Simulation summary

Cs$_{2}$Pb$_{2}$O$_{3}$ (Cmcm, no. 63)
functional: r2SCAN+rVV10
E$_{form}$: -1.43 eV per atom

Au$_{3}$OI (R3m, no. 160)
functional: r2SCAN+rVV10
V/N: 22.2 Å³ per atom

SrPtC3 (P6/mmm)
functional: r2SCAN
Allen-Dynes logarithmic average frequency ω$_{ln}$ calculated with the r2SCAN functional: 47.4 meV
r2SCAN product λ⟨ω²⟩ of EPC constant and mean square phonon frequency: 2975 meV²

Th2C (Fd-3m)
functional: r2SCAN
V/N: 25.0 Å³ per atom